First-principles data

Ag3PdF7 [Cm] by r²SCAN (remark: signs depend on the cell's orientation) → e31 -0.10 C/m², e32 0.00 C/m², e33 -0.31 C/m², e35 0.19 C/m²
hexagonal NaSb3F10 [P63, No. 173] by r²SCAN (remark: signs depend on the cell's orientation) → e14 0.04 C/m², e15 -0.25 C/m², e31 -0.10 C/m², e33 -0.65 C/m²
tetragonal Ga2SbP [I-42d, No. 122] by r²SCAN (remark: signs depend on the cell's orientation) → e14 0.23 C/m², e36 0.23 C/m²
tetragonal Zr-Fe-Pt-Bi compound Zr2FePtBi2 [I-42d, No. 122] by r²SCAN (remark: signs depend on the cell's orientation) → e14 0.77 C/m², e36 1.41 C/m²
MnInCr2O6 [P1] by r2SCAN+U and HSE06 (remark: signs depend on the cell's orientation) → e11 -0.37 C/m², e12 0.52 C/m², e13 0.19 C/m², e14 -0.29 C/m², e15 -0.02 C/m², e16 -0.20 C/m²
trigonal AgC2N3 [P3121, No. 152] by r2SCAN+rVV10 and r2SCAN (remark: signs depend on the cell's orientation) → e11 -0.03 C/m², e14 -0.02 C/m²
tetragonal zirconium titanium palladium antimonide (Zr2TiPd4Sb4) [I-42m, No. 121] by r²SCAN (remark: signs depend on the cell's orientation) → e14 -0.01 C/m², e36 0.02 C/m²
monoclinic barium cobalt fluoride (BaCoF4) [Cc, No. 9] by PBEsol+U (remark: signs depend on the cell's orientation) → e11 -0.02 C/m², e12 -0.06 C/m², e13 0.00 C/m², e15 -0.03 C/m², e24 -1.06 C/m², e26 -0.02 C/m²
triclinic NbP2Se6 [P1, No. 1] by r2SCAN+rVV10 and HSE06 (remark: signs depend on the cell's orientation) → e11 0.02 C/m², e12 -0.03 C/m², e13 -0.02 C/m², e14 -0.01 C/m², e15 0.01 C/m², e16 -0.19 C/m²
orthorhombic Bi2GeO5 [Cmc21, No. 36] by r²SCAN (remark: signs depend on the cell's orientation) → e15 -0.34 C/m², e24 1.49 C/m², e31 1.78 C/m², e32 2.27 C/m², e33 3.08 C/m²
triclinic ZnGa2Te2S2 [P1, No. 1] by r2SCAN+rVV10 and r2SCAN (remark: signs depend on the cell's orientation) → e21 -0.01 C/m², e22 0.03 C/m², e23 0.01 C/m², e24 -0.03 C/m², e25 -0.07 C/m², e26 0.04 C/m²
orthorhombic magnesium chromium nitride (Mg3CrN4) [Pmn21, No. 31] by r²SCAN (remark: signs depend on the cell's orientation) → e15 0.22 C/m², e24 0.37 C/m², e31 0.65 C/m², e32 0.50 C/m², e33 -1.24 C/m²